Computed values

r²SCAN ΔSCF on r²SCAN+rVV10 geometries predicts that a surface Hf atom (bonded to 5 O, and to S of the adsorbate; 1.6 Å below the adsorbate-free surface's top heavy atom) beside adsorbed atomic S on hydroxylated m-HfO<sub>2</sub>(-111) slab with 2.3 singly coordinated and 2.3 bridge-bonded OH groups per nm² of surface (adsorption density 0.76 nm⁻²) (remark: its lab check passed, but had no case like this; its calibration, in a metal, may not carry over; a bond of the surface opens; less sure for a transition metal in a compound) has a BE(Hf 4f7/2) relative to E<sub>vac</sub> of the surface prior to adsorption (single-line experimental calibration) of 21.31 eV. HSE06 ΔSCF on r²SCAN+rVV10 geometries gives a Hf atom (bonded to 4 N, and to O of the surface) of intact adsorbed Hf(NMe2)4 on dimer-reconstructed Si<sub>0.5</sub>Ge<sub>0.5</sub>(100) bearing OH on Si and H on Ge in all dimers, in an alternating left-right pattern along the row (adsorption density 0.82 nm⁻²) (remark: its lab check passed, but had no case like this; one random arrangement of the alloy; its calibration, in a metal, may not carry over; at best metastable, as a reacted form is lower; less sure, as electrons probably drifted into a level that the hole pulls down; less sure for a transition metal in a compound) a BE(Hf 4f7/2) relative to E<sub>vac</sub> of the surface prior to adsorption (single-line experimental calibration) of 20.09 eV. r²SCAN ΔSCF on r²SCAN+rVV10 geometries predicts that a Hf atom (in Cl3Hf; bonded to 3 Cl, and to 3 F of the surface) of reacted HfCl4 (split into Cl3Hf (on F and Ga) and Cl (on Ga)) on fluorinated β-Ga2O3(010), with 2.9 terminal F and 8.7 bridging F per nm² (coverage 0.73 per nm²) (remark: its lab check passed, but had no case like this; the surface is metastable, as it has a lower form; its calibration, in a metal, may not carry over; other products may be lower; less sure for a transition metal in a compound) has a BE(Hf 4f7/2) relative to E<sub>vac</sub> of the surface prior to adsorption (single-line experimental calibration) of 24.25 eV. r²SCAN ΔSCF on r²SCAN+rVV10 geometries gives a Hf atom (bonded to 4 O, and to Ru of the surface) of intact adsorbed Hf(OiPr)4 on adsorbate-free Ru(0001) (adsorption density 0.63 nm⁻²) (remark: its lab check passed, but had no case like this; its calibration, in a metal, may not carry over; less sure for a transition metal in a compound) a binding energy of the Hf 4f7/2 photoemission line (zero at the Fermi level, calibrated using one measured line) of 15.12 eV.